We ran r2SCAN on the (210) surface of B2 TiOs [Pm-3m] and found that its surface energy σ is 3.5 J/m2.
When a (101) slab of zinc(II) chloride [I$\bar{4}$2d] is calculated with r2SCAN, the surface energy σ is 0.3 J/m2.
When the (100) surface of AgAl5S8 [F-43m] is calculated with r2SCAN, the surface energy σ is 0.4 J/m2.
We ran r2SCAN on a (103) slab of Al$_{3}$BaSi [I4mm] and found that its surface energy σ is 0.7 J/m2.
When a (10$\bar{1}$2) slab of BFe$_{4}$Th [P6/mmm] is calculated with r2SCAN, the surface energy σ is 2.2 J/m2.
We ran r2SCAN+rVV10 on a (0001) slab of Bi$_{2}$Se$_{4}$Sn [R$\bar{3}$m] and found that its surface energy σ is 0.1 J/m2.
We ran r2SCAN on a (210) slab of AsCd$_{2}$P$_{3}$Si$_{2}$ [C2] and found that its surface energy σ is 0.8 J/m2.
When a (001) slab of Ba$_{2}$O$_{3}$Pb [P2$_{1}$/c] is calculated with r2SCAN, the surface energy σ is 0.4 J/m2.
When a (10$\bar{1}$0) slab of ErHPb [P$\bar{6}$m2] is calculated with r2SCAN+rVV10, the surface energy σ is 0.9 J/m2.
We ran r2SCAN+rVV10 on a (1 0 2)-oriented surface of BeHgTe2 [#122] and found that its surface energy σ is 0.4 J/m2.
We ran r2SCAN on a (001) slab of CuFe$_{3}$Pd$_{4}$ [P4/mmm] and found that its surface energy σ is 1.7 J/m2.
When a (201) slab of BaLiN [Pnma] is calculated with r2SCAN, the surface energy σ is 0.5 J/m2.
We ran r2SCAN on the (311) surface of Al8SbAs7 [F-43m] and found that its surface energy σ is 1.0 J/m2.
When a (001) slab of FeMgPt$_{6}$ [P4/mmm] is calculated with r2SCAN, the surface energy σ is 2.0 J/m2.
When a (111) slab of Cu$_{2}$MnSiTe$_{4}$ [I$\bar{4}$2m] is calculated with r2SCAN (remark: may be polar), the surface energy σ is 0.4 J/m2.
When a (201) slab of Au$_{5}$Pd$_{2}$ [C2/c] is calculated with r2SCAN, the surface energy σ is 1.0 J/m2.
We ran r2SCAN on a (001) slab of ordered Mg$_{3.75}$Hg$_{0.25}$In [P4/mmm] and found that its surface energy σ is 0.8 J/m2.
When the (130) surface of YCu4Al [Cmmm] is calculated with r2SCAN, the surface energy σ is 1.6 J/m2.
We ran r2SCAN on a (211) slab of Al$_{2}$SiTe [I$\bar{4}$2d] and found that its surface energy σ is 0.8 J/m2.
When a (21$\bar{3}$1) slab of Cu$_{3}$Mg$_{2}$Rh [R$\bar{3}$m] is calculated with r2SCAN, the surface energy σ is 1.5 J/m2.
When the (201) surface of InSnF3 [Cm] is calculated with r2SCAN+rVV10, the surface energy σ is 0.3 J/m2.
We ran r2SCAN on a (110) slab of zircon-type ZrSiO$_{4}$ and found that its surface energy σ is 1.4 J/m2.
We ran r2SCAN+rVV10 on a (001) slab of Ag$_{2}$Bi$_{2}$La [P4/nmm] and found that its surface energy σ is 0.5 J/m2.
When the (111) surface of PdAu3 [I4/mmm] is calculated with r2SCAN, the surface energy σ is 1.2 J/m2.
When the (10-13) surface of Ti9O2N4 [P-3c1] is calculated with r2SCAN, the surface energy σ is 2.3 J/m2.
When a (11$\bar{2}$2) slab of Ni$_{5}$Sc [P6/mmm] is calculated with r2SCAN, the surface energy σ is 2.3 J/m2.
We ran PBEsol on a (11$\bar{2}$0) slab of AlLu$_{3}$O$_{6}$ [R$\bar{3}$] and found that its surface energy σ is 1.6 J/m2.
When a (001) slab of Al$_{5}$Mn$_{3}$ [I4/mmm] is calculated with r2SCAN, the surface energy σ is 1.6 J/m2.
When a (102) slab of CaGe$_{2}$Ni$_{2}$ [I4/mmm] (nonmagnetic calculation) is calculated with PBEsol, the surface energy σ is 1.3 J/m2.
We ran r2SCAN on the (101) surface of Cu5S4 [I-42m] and found that its surface energy σ is 0.6 J/m2.
When a (10$\bar{1}$2) slab of AlIO$_{6}$Sr [P312] is calculated with r2SCAN (remark: may be polar), the surface energy σ is 1.2 J/m2.
When a (221) slab of O-phase AlNbTi$_{2}$ is calculated with r2SCAN, the surface energy σ is 2.1 J/m2.